amorphous InGaZnO4, O atom (neighbours Ga at 1.82 Å (which has 5 O), In at 2.03 Å (6 O), Zn at 2.25 Å (5 O)), defect-free, quenched sample 5, 1 eV broadening, energy scale calibrated to ZnO's measured peak; r2SCAN with a full core hole (remark: such values missed their lab check; a learned potential made the glass); oxygen K-edge photoabsorption onset (defined by σ reaching 0.25 Mb) 531.45 eV; intensity-weighted mean energy of the O K-edge absorption (528–548 eV) 538.54 eV; oxygen K-edge absorption peak energy (1st of 2 peaks) 534.1 eV; absorption peak position E_peak at the O K edge (peak 2 of 2) 539.0 eV